Calculated properties

Compound & Symmetry & Case & Method & Remark & Result \\
\hline
hcp Ru(0001) on both sides of 12.3 B atoms per nm² & - & listed from the bottom up, close-packed rows parallel & r2SCAN & an idealized interface & mean Bader partial charge of B in the interlayer -0.01 e; min. B-Ru interatomic distance, d$_{min}$ 2.12 Å \\
Pt$_2$Al$_3$ & No. 164 & stoichiometric crystal & r²SCAN + transition-state theory with r²SCAN vibrations & this method missed its lab check on diffusion in compounds; a lower path may exist & diffusion activation energy Q of Al in the c direction at 300 °C (net atomic transport, not tracer) 2.17 eV; log10 of the mass-transport (non-tracer) diffusion coefficient of Al along the c axis in cm²/s at 100 °C -30.9; log10 of the mass-transport (non-tracer) diffusion coefficient of Al along the c axis in cm²/s at 300 °C -20.6; log10 of the mass-transport (non-tracer) diffusion coefficient of Al along the c axis in cm²/s at 400 °C -17.8; D$_0$ of Al for net transport (not tracer), ∥ c 0.03 cm²/s; activation volume for net-transport (non-tracer) diffusion of Al along the c axis -0.46 atomic volumes \\
amorphous In-Ga-Zn-O (In:Ga:Zn = 1:1:2) & - & O atom (of a hydroxyl; neighbours Zn at 1.97 Å (which has 4 O), In at 2.13 Å (6 O); H at 0.986 Å; 0.99 Å from the defect) at interstitial H (charge +1; as a hydroxyl; nearest metals Zn at 2.6 Å, In at 2.6 Å, In at 2.8 Å, Zn at 2.8 Å and Ga at 3.0 Å) & LAK with a full core hole on r²SCAN geometries & such values missed their lab check; a learned potential made the glass & O K-edge absorption onset shift relative to the same atom without the defect 1.62 eV; shift of the intensity-weighted mean energy of the O K-edge absorption vs. the same atom with the defect absent 1.25 eV \\
solid-state BCl$_3$ & - & molecular crystal, space group P63/m, 2 formula units per primitive cell & rev-vdW-DF2 & - & d$_{avg}$(B–Cl) 1.745 Å; shortest Cl···Cl contact between neighboring molecules 3.62 Å; minimum intermolecular Cl–B distance 3.92 Å \\
InGaZnO$_4$ in the amorphous state & - & In atom (with a share of the trapped electrons; neighbours O at 2.09, 2.11, 2.18 and 2.39 Å; nearest metal In at 2.68 Å; 4.05 Å from the defect) at interstitial H (charge -1; as a hydroxyl; nearest metals Ga at 2.5 Å, Zn at 2.7 Å, In at 3.0 Å, In at 3.2 Å and Zn at 3.6 Å) & LAK ΔSCF on r²SCAN geometries & not checked against measurements; a learned potential made the glass; metals trap two of the electrons, and in HSE06 such forms are almost never as stable as charge +1; includes a lasting rearrangement of the glass; without the cell's charged background, about 0.2 eV higher per unit of positive charge & In 3d binding energy relative to the average for indium in the defect-free film -0.34 eV \\
gaseous ReC5O5 in the saturated vapor over solid Re2(CO)10 & - & molecular crystal, space group C2/c, 2 formula units per primitive cell & PBE0-D4//rev-vdW-DF2 & the same calculation in rev-vdW-DF2 missed its lab check on differences between like compounds; melting and decomposition are ignored; this method overstates metal-organics' vapor pressures, on average over tenfold & mole fraction x at the 1 Torr vapor-pressure temperature 6.8e-12 \\
fragmentation of a C6 chain adsorbed on Si-terminated NiSi$_2$(111) into 2 surface-bound CCC species & - & chain-C6: a chain of bare carbon atoms & harmonic transition-state theory on r²SCAN+rVV10//rev-vdW-DF2 & the same calculation in rev-vdW-DF2 missed its lab check on barriers; the surface itself rearranges; a much lower path may exist & 200 °C forward rate constant, log10(k/s⁻¹) -8.1; 300 °C forward rate constant, log10(k/s⁻¹) -4.0; 400 °C forward rate constant, log10(k/s⁻¹) -1.2 \\
amorphous In-Ga-Zn-O (In:Ga:Zn = 1:1:4) & - & O atom (bonded to 1 Ga and 3 Zn; 3.73 Å from the defect) at interstitial H (charge +1; as a hydroxyl; nearest metals In at 2.5 Å, Zn at 2.5 Å, Zn at 2.5 Å, Zn at 2.7 Å and In at 2.8 Å) & HSE06 on r²SCAN geometries & such values missed their lab check; a learned potential made the glass; includes a lasting rearrangement of the glass & ¹⁷O C_Q -2.72 MHz \\
Gd-doped wurtzite GaN with Gd on 16.7% of cation sites & - & (0001) film at 0% biaxial strain, one quasi-random Ga40Gd8N48 cell, lowest unconstrained path found for polarization reversal in 48 formula units & HSE06 on r²SCAN+rVV10 geometries & 4f levels left out & theoretical band gap (at the transition state) 2.78 eV \\
gas-phase dissociative electron attachment e⁻ + Cu(nacnac)(NH3) → Cu(NH3) + nacnac⁻ & - & nacnac: N,N'-dimethyl-2,4-pentanediiminato & ωB97M-V//ωB97X-D3(BJ) & not checked against measurements & E$_{th}$ (thermochemical, 0 K) 2.02 eV \\
H-terminated Si(100)-(2×1) (one H per dimer atom) & - & band of the bend of SiH bonded to three Si (2 modes per cell) at the reacting site after the step Si-H* + HfI4 → Si-HfI3* + HI, 1.2 nm² cell & r²SCAN+rVV10 & the product may have lower forms & intensity-weighted centroid of the harmonic frequencies 611 cm^-1; ν̃_harm with H replaced by ²H 453 cm^-1 \\
the aqueous cleavage of the Si-Ge bond of SiH2(OH)-Ge(SiH3)3 (a cluster model of SiGe) by HF & - & 3 further explicit waters, etchant at 1 mol/L, associative path & LC-ωPBE-D3(BJ)/SMD//B3LYP-D4 & this method missed its lab check; in ωB97M-V/SMD it lies below a neighboring minimum, so is no barrier from that side; the vibrations don't confirm a saddle & Gibbs energy of the Si–Ge cleavage transition state (TS2) at 25 °C measured from the reactants at infinite separation 65.5 kJ/mol \\
Cl substituting for Si at the (111) twin boundary in MnP-type NiSi & - & substituting for Si 1.6 Å from the boundary plane, one solute atom per 1.14 nm² & r2SCAN & not checked against measurements & bulk-to-segregation-site energy difference for the solute, substitutional in bulk NiSi as reference (negative = exothermic segregation) -0.67 eV \\
AuAl$_2$ & No. 225 & Au lattice sites left vacant at random, 5.8 per 100 lattice sites, or 17% of the Au sites & PBEsol & many defects may have changed form on relaxing & RMS atomic displacement from lattice sites 0.20 Å; largest principal strain against the perfect crystal at equal volume (in any cell, uncertain by up to 2 points) 1.2 % \\
La-doped wurtzite Al$_{0.75}$Sc$_{0.25}$N with La on 8.33% of cation sites & - & (0001) film at +3% biaxial strain, one quasi-random Al32Sc12La4N48 cell & r²SCAN+rVV10 & not checked against measurements & open-circuit LA velocity along c, v$_L$^D 8.07 km s⁻¹ \\
Co at the Σ13 (510)[001] symmetric tilt grain boundary in fcc Cu & - & 1.02 solute atoms per nm² & r2SCAN & this method missed its lab check; the functionals disagree on the sign & segregation energy at the most favorable segregation site, referenced to the lowest-energy bulk Cu site (negative means segregation is favorable) -0.12 eV \\
CHNH(ads) → CH(ads) + NH(ads) on mixed-terminated (Al/Ni) NiAl(110) & - & - & RPBE//rev-vdW-DF2 & - & transition-state energy relative to the adsorbed reactant 0.93 eV \\
gaseous GeH2(py) & - & name: dihydrido(pyridine)germanium & ωB97M-V//ωB97X-D3(BJ) & - & energy of the optimised cation relative to the vertically ionised molecule -0.74 eV; anion relaxation energy (E$_{relaxed}$ − E$_{neutral}$ geometry) -0.25 eV \\
gas-phase ion-pair dissociation e⁻ + MoO$_2$Cl$_2$ → MoO$_2$Cl⁺ + Cl⁻ + e⁻ & - & - & PBE0-D3(BJ)//ωB97X-D3(BJ) & not checked against measurements & E$_{th}$ (thermochemical, 0 K) 10.04 eV \\
amorphous HfO2 with 6.7 OH per nm² & - & reaction OH* + EtSH → SEt* + H2O (EtSH = ethanethiol), 1.19 nm² cell, gas at 10 Pa & transition-state theory on HSE06-D3(BJ)//r²SCAN+rVV10 & not checked against measurements; one patch of a glass that a learned potential made & E$_A$ (Arrhenius) for volatile product desorption at 250 °C 0.74 eV; log10[k$_{des}$(product) (s⁻¹)] at 250 °C 9.2 \\
SiO$_2$ on polar 4H-SiC surfaces & - & Si atom (bonded to 1 H at 1.46 Å, 2 O at 1.63 to 1.67 Å and 1 C at 1.91 Å; bonded to the added H; 1.2 Å into the amorphous SiO2 from the interface at the C face (000-1) of 4H-SiC) at interstitial H (charge -1; 1.7 Å into the amorphous SiO2 from the interface at the C face (000-1) of 4H-SiC) in a stack & r²SCAN ΔSCF on HSE06 geometries & atoms' shifts narrowly missed their lab check; one small model of the interface; atoms move off their sites; the frozen core made Si's shifts 12% too large in test molecules; includes this model's interface dipole & Si 2p binding energy minus its average over interior sites of the 4H-SiC without the defect 0.33 eV \\
a parallel bilayer of boron phosphide on MoS2 sliding from AbA Bc to AbA Ca stacking & - & sites lettered from the bottom, anions in capitals, strained to a common lattice & rev-vdW-DF2 & not checked against measurements; only one of the two stackings is stable, so it can't switch & electrostatic potential step change (top − bottom, in vacuum) -19.1 mV; magnitude of ΔP_2D/2 on switching (out-of-plane dipole per unit area) 0.085 pC/m \\
amorphous Si$_3$N$_4$ functionalized with fluorine at 4.3 atoms/nm² and NH at 4.3 groups/nm² & - & reaction RuO4 → RuO3* + O* (with further changes of bonds, opening one of the surface's Si-N bonds), 1.16 nm² cell, gas at 10 Pa & transition-state theory on r²SCAN+rVV10 & this method missed its lab check on sticking probabilities; a higher saddle may lie on the way; an unconfirmed saddle; an upper limit; its edge-sharing tetrahedra may be unusually reactive; one patch of a glass that a learned potential made; the slab has a lower form; with estimated vibrations & Arrhenius activation energy of the reaction from the adsorbed state at 250 °C 1.03 eV; log10(A / s⁻¹) for the reaction from the adsorbed state at 250 °C 11.1; log10 of the rate constant from the adsorbed state in s⁻¹ at 250 °C 1.2; log10(k$_{rev}$/s⁻¹) at 250 °C -5.6; log10 of the reaction probability at 250 °C -9.5 \\
Sc$_4$Ir$_7$Ge$_6$ & No. 229 & r2SCAN structure & PBEsol & - & ⟨v$_F$⟩ 3.31 ×10⁵ m/s \\
NF$_3$ at the H-terminated 4H-SiC(0001) surface, one H atom per topmost Si & - & coverage 1.02 per nm², intact & rev-vdW-DF2//r²SCAN+rVV10 & not checked against measurements & adsorption energy E$_{ads}$ (negative = exothermic) -0.10 eV \\
dissociation of cyclo[CCHCH$_2$CHCHCHCHCH]* into cyclo[CCCH$_2$CHCHCHCHCH]* and H* on the Si-terminated IrSi(011) surface (axes b < a < c) & - & - & RPBE//rev-vdW-DF2 & - & transition-state energy relative to the adsorbed reactant 0.41 eV \\
*Al(CH$_3$)F → *AlF + *CH$_3$ on the Al-terminated (100) facet of RuAl & - & - & r²SCAN+rVV10//rev-vdW-DF2 & this method puts whole depositions too far uphill & reaction energy for separately adsorbed reactants and products 0.78 eV \\
CH$_3$I* on Co(0001) & - & - & RPBE//rev-vdW-DF2 & the same calculation in rev-vdW-DF2 missed its lab check & E$_{ads}$ (negative if bound) -0.16 eV; formation energy taking CH$_4$(g), HI(g) and H$_2$(g) as reference states 0.58 eV \\
gaseous HfI(NMe2)2⁺ & - & singlet, cation of: bis(dimethylamido)iodohafnium & ωB97X-D3(BJ) & - & Hirshfeld charge on Hf 0.89 e; Hirshfeld charge on I -0.04 e; minimum Hirshfeld charge of any NMe2 ligand 0.06 e; most positive Hirshfeld fragment charge of a dimethylamido (NMe2) ligand 0.09 e \\
gas-phase reaction CaH2 → CaH + H & - & - & CCSD(T)//PBE0-D3(BJ) & not checked against measurements & bond dissociation enthalpy (BDE) at 298 K 253.7 kJ/mol \\
gaseous GaH(PH3) & - & name: hydrido(phosphine)gallium & binary-encounter-Bethe (BEB) theory on Hartree-Fock orbitals with an ωB97M-V threshold & not checked against measurements & 50 eV total electron ionisation (EI) cross-section 9.05 Å²; 70 eV total electron ionisation (EI) cross-section 9.02 Å²; 100 eV total electron ionisation (EI) cross-section 8.38 Å²; 200 eV total electron ionisation (EI) cross-section 6.34 Å²; 500 eV total electron ionisation (EI) cross-section 3.72 Å²; 1000 eV total electron ionisation (EI) cross-section 2.30 Å² \\
clean MgO(100) slab & - & C atom (in C2H3O2; bonded to 2 O and C) of reacted acetic acid (split into C2H3O2 (on Mg) and H (on O)), coverage 0.71 per nm² & r²SCAN+rVV10 & other products may be lower & shortest C–O bond 1.26 Å; longest C–O bond 1.27 Å; bonded C–C distance 1.51 Å; Δz above the uppermost heavy atom of the adsorbate-free surface 2.7 Å \\